DFT results

At the r2SCAN+SOC level, hole carriers in cubic Ca3AsN (remark: The undoped crystal's own electrons and holes change the coefficient by 10 μV/K or more up to 10¹⁸ per cm³ at 900 K, and the second set's often at heavier doping and lower temperature too. Those values hang on the gap, and on giving electrons and holes the same relaxation time. r2SCAN usually makes a gap too narrow. HSE06 gives these bands a gap of 1.44 eV) shows a Seebeck coefficient at 300 K (doping 1e+18 per cm³) of 409 μV/K, a Seebeck coefficient at 300 K (doping 1e+19 per cm³) of 220 μV/K, a Seebeck coefficient at 300 K (doping 1e+20 per cm³) of 89 μV/K and a Seebeck coefficient at 300 K (doping 1e+21 per cm³) of 30 μV/K.
According to r2SCAN+SOC, hole carriers in SnCs2Se3 [C2/m] has a Seebeck coefficient at 300 K (doping 1e+18 per cm³) of 684 μV/K, a Seebeck coefficient at 300 K (doping 1e+19 per cm³) of 486 μV/K, a Seebeck coefficient at 300 K (doping 1e+20 per cm³) of 289 μV/K and a Seebeck coefficient at 300 K (doping 1e+21 per cm³) of 100 μV/K.
At the r2SCAN+SOC level, n-type carriers in Ba3SiS5 [Pnma] shows a Seebeck coefficient at 300 K (doping 1e+18 per cm³) of -522 μV/K, a Seebeck coefficient at 300 K (doping 1e+19 per cm³) of -331 μV/K, a Seebeck coefficient at 300 K (doping 1e+20 per cm³) of -178 μV/K and a Seebeck coefficient at 300 K (doping 1e+21 per cm³) of -68 μV/K.
According to HSE06+SOC, hole carriers in monoclinic TaLaO4 has a Seebeck coefficient at 300 K (doping 1e+18 per cm³) of 694 μV/K, a Seebeck coefficient at 300 K (doping 1e+19 per cm³) of 496 μV/K, a Seebeck coefficient at 300 K (doping 1e+20 per cm³) of 306 μV/K and a Seebeck coefficient at 300 K (doping 1e+21 per cm³) of 151 μV/K.
According to HSE06+SOC, n-type carriers in NaSCN [Pnma] has a Seebeck coefficient at 300 K (doping 1e+18 per cm³) of -646 μV/K, a Seebeck coefficient at 300 K (doping 1e+19 per cm³) of -449 μV/K, a Seebeck coefficient at 300 K (doping 1e+20 per cm³) of -258 μV/K and a Seebeck coefficient at 300 K (doping 1e+21 per cm³) of -100 μV/K.
At the r2SCAN+SOC level, n-type carriers in ZnSrSbF [P4/nmm] (remark: The undoped crystal's own electrons and holes change the coefficient by 10 μV/K or more up to 10¹⁹ per cm³ at 300 K, up to 10¹⁹ at 600 K and up to 10²⁰ at 900 K, and the second set's often at heavier doping and lower temperature too. Those values hang on the gap, and on giving electrons and holes the same relaxation time. r2SCAN usually makes a gap too narrow. HSE06 gives these bands a gap of 0.35 eV) shows a Seebeck coefficient at 300 K (doping 1e+18 per cm³) of -49 μV/K, a Seebeck coefficient at 300 K (doping 1e+19 per cm³) of -79 μV/K and a Seebeck coefficient at 300 K (doping 1e+20 per cm³) of -39 μV/K.
At the r2SCAN+SOC level, n-type carriers in MoO2F2 [Pmc21] shows a Seebeck coefficient at 300 K (doping 1e+18 per cm³) of -617 μV/K, a Seebeck coefficient at 300 K (doping 1e+19 per cm³) of -419 μV/K, a Seebeck coefficient at 300 K (doping 1e+20 per cm³) of -223 μV/K and a Seebeck coefficient at 300 K (doping 1e+21 per cm³) of -48 μV/K.
According to HSE06+SOC, n-type carriers in WBi2O6 [C2/m] has a Seebeck coefficient at 300 K (doping 1e+18 per cm³) of -669 μV/K, a Seebeck coefficient at 300 K (doping 1e+19 per cm³) of -471 μV/K, a Seebeck coefficient at 300 K (doping 1e+20 per cm³) of -276 μV/K and a Seebeck coefficient at 300 K (doping 1e+21 per cm³) of -87 μV/K.
At the r2SCAN+SOC level, n-type carriers in SrGeF6 [Fm-3m] shows a Seebeck coefficient at 300 K (doping 1e+18 per cm³) of -436 μV/K, a Seebeck coefficient at 300 K (doping 1e+19 per cm³) of -243 μV/K and a Seebeck coefficient at 300 K (doping 1e+20 per cm³) of -86 μV/K.
At the r2SCAN+SOC level, hole carriers in SnSrSiS4 [P21/m] shows a Seebeck coefficient at 300 K (doping 1e+18 per cm³) of 542 μV/K, a Seebeck coefficient at 300 K (doping 1e+19 per cm³) of 346 μV/K, a Seebeck coefficient at 300 K (doping 1e+20 per cm³) of 170 μV/K and a Seebeck coefficient at 300 K (doping 1e+21 per cm³) of 83 μV/K.
According to r2SCAN+SOC, hole carriers in AlTlF4 [C2/c] has a Seebeck coefficient at 300 K (doping 1e+18 per cm³) of 762 μV/K, a Seebeck coefficient at 300 K (doping 1e+19 per cm³) of 564 μV/K, a Seebeck coefficient at 300 K (doping 1e+20 per cm³) of 366 μV/K and a Seebeck coefficient at 300 K (doping 1e+21 per cm³) of 172 μV/K.
At the HSE06+SOC level, n-type carriers in B27 TiSi shows a Seebeck coefficient at 300 K (doping 1e+18 per cm³) of -12 μV/K, a Seebeck coefficient at 300 K (doping 1e+19 per cm³) of -12 μV/K, a Seebeck coefficient at 300 K (doping 1e+20 per cm³) of -13 μV/K and a Seebeck coefficient at 300 K (doping 1e+21 per cm³) of -21 μV/K.
At the HSE06+SOC level, hole carriers in RbScS2O8 [P-3m1] shows a Seebeck coefficient at 300 K (doping 1e+18 per cm³) of 785 μV/K, a Seebeck coefficient at 300 K (doping 1e+19 per cm³) of 587 μV/K, a Seebeck coefficient at 300 K (doping 1e+20 per cm³) of 388 μV/K and a Seebeck coefficient at 300 K (doping 1e+21 per cm³) of 190 μV/K.
At the HSE06+SOC level, n-type carriers in MgGeAs2 [I-42d] shows a Seebeck coefficient at 300 K (doping 1e+18 per cm³) of -216 μV/K, a Seebeck coefficient at 300 K (doping 1e+19 per cm³) of -78 μV/K, a Seebeck coefficient at 300 K (doping 1e+20 per cm³) of -99 μV/K and a Seebeck coefficient at 300 K (doping 1e+21 per cm³) of -57 μV/K.
At the HSE06+SOC level, hole carriers in ZnCa3O4 [Cmmm] shows a Seebeck coefficient at 300 K (doping 1e+18 per cm³) of 695 μV/K, a Seebeck coefficient at 300 K (doping 1e+19 per cm³) of 498 μV/K, a Seebeck coefficient at 300 K (doping 1e+20 per cm³) of 304 μV/K and a Seebeck coefficient at 300 K (doping 1e+21 per cm³) of 149 μV/K.
At the HSE06+SOC level, hole carriers in CoSbP [P21/c] shows a Seebeck coefficient at 300 K (doping 1e+18 per cm³) of 442 μV/K, a Seebeck coefficient at 300 K (doping 1e+19 per cm³) of 253 μV/K, a Seebeck coefficient at 300 K (doping 1e+20 per cm³) of 87 μV/K and a Seebeck coefficient at 300 K (doping 1e+21 per cm³) of 36 μV/K.